Calculated properties

1. hydroxylated wurtzite ZnO(0001), OH_br density = 5.6 nm⁻² (br = bridging), reaction O-Sn(OMe)3* + H2O → O-Sn(OH)(OMe)2* + MeOH (co-reactant's ligand exchange; following O-H* + Sn(OMe)4 → O-Sn(OMe)3* + MeOH; the grafted Sn is bonded to one O and one OH of the surface), periodic surface cell, 1.08 nm²: r2SCAN+rVV10 (remark: the polar slab has an unscreened field) length of the new Sn-O bond in the product 1.97 Å
2. Si(100)-(2×1) with OH-Si-Si-H dimers, all oriented the same way along the row, reaction O-H* + Sn(NMe2)4 → O-Sn(NMe2)3* + HNMe2 (first ligand exchange), periodic surface cell, 1.18 nm²: r2SCAN+rVV10 length of the new Sn-O bond in the product 1.96 Å
3. hydroxylated bixbyite In₂O₃(111) surface with a bridging OH density of 3.4 nm⁻², reaction O-Sn(tBu)(NMe2)2* + H2O → O-Sn(tBu)(NMe2)(OH)* + HNMe2 (co-reactant's ligand exchange; following O-H* + Sn(tBu)(NMe2)3 → O-Sn(tBu)(NMe2)2* + HNMe2; the grafted Sn is bonded to one O of the surface), periodic surface cell, 1.78 nm²: r2SCAN+rVV10 length of the new Sn-O bond in the product 1.98 Å